First-principles data

Compound; Space group; Case; Functional; Result
MgTi4SnC2; P-6m2; Pb_Sn, substituted fraction x = 1/4; optB88-vdW; DOS near EF (about ±0.4 eV) 0.612 states/eV per atom
InGa3P2As2; Cm; (010) surface, 10.0 Å film; DFT-r2SCAN; E_vac − E_CBM 4.1 eV